First-principles data

Q: What does r²SCAN+rVV10 give for CuIn₅Te₈ (P-42m, tetragonal) (T/K = 600)?
A: The cubic forces at classical thermal displacements percent of harmonic is 29, the four phonon percent of heat carrying phonons scattering is 22 and the tunnelling percent of conductivity is 11.

Q: What does r²SCAN give for La₂GaSbO₇ (Imma, orthorhombic) (T/K = 600)?
A: The cubic forces at classical thermal displacements percent of harmonic is 20, the four phonon percent of heat carrying phonons scattering is 18 and the tunnelling percent of conductivity is 35.

Q: What does r²SCAN+U give for MgInCrO4 (P4122) (at 300 K)?
A: The cubic forces at classical thermal displacements percent of harmonic is 15, the four phonon percent of heat carrying phonons scattering is 3 and the tunnelling percent of conductivity is 2.

Task: estimate the r²SCAN result for Y₂Cu(SO₄)₂(TeO₃)₂ (P-1, triclinic) (T/K = 600).
Answer: cubic forces at classical thermal displacements percent of harmonic 19, four phonon percent of heat carrying phonons scattering 26 and tunnelling percent of conductivity 36

Q: What does r²SCAN+U give for β-CrPO₄ (T/K = 300)?
A: The cubic forces at classical thermal displacements percent of harmonic is 12, the four phonon percent of heat carrying phonons scattering is 3 and the tunnelling percent of conductivity is 1.

Task: estimate the r²SCAN result for InAlP2 (P-4m2) (at 300 K).
Answer: cubic forces at classical thermal displacements percent of harmonic 16, four phonon percent of heat carrying phonons scattering 8 and tunnelling percent of conductivity 0.00

Task: estimate the r²SCAN+U result for CrF2 (P21/c) (at 300 K).
Answer: cubic forces at classical thermal displacements percent of harmonic 22, four phonon percent of heat carrying phonons scattering 17 and tunnelling percent of conductivity 6

Task: estimate the r²SCAN result for ErCu₃O₂(SeO₃)₂Cl francisite (T/K = 300).
Answer: cubic forces at classical thermal displacements percent of harmonic 16, four phonon percent of heat carrying phonons scattering 24 and tunnelling percent of conductivity 31

Task: estimate the r²SCAN+U result for Mn₂CrSbO₆ (P2₁/c, monoclinic) (T/K = 300).
Answer: cubic forces at classical thermal displacements percent of harmonic 15, four phonon percent of heat carrying phonons scattering 21 and tunnelling percent of conductivity 13

Task: estimate the r²SCAN+U result for GaCrF6 (R-3) (at 300 K).
Answer: cubic forces at classical thermal displacements percent of harmonic 18, four phonon percent of heat carrying phonons scattering 7 and tunnelling percent of conductivity 3

Q: What does r²SCAN give for AuAlS₂ (R-3m, rhombohedral) (T/K = 600)?
A: The cubic forces at classical thermal displacements percent of harmonic is 23, the four phonon percent of heat carrying phonons scattering is 22 and the tunnelling percent of conductivity is 3.

Q: What does r²SCAN+U give for MgV₄O₁₀ (Amm2, orthorhombic) (T/K = 300)?
A: The cubic forces at classical thermal displacements percent of harmonic is 16, the four phonon percent of heat carrying phonons scattering is 27 and the tunnelling percent of conductivity is 16.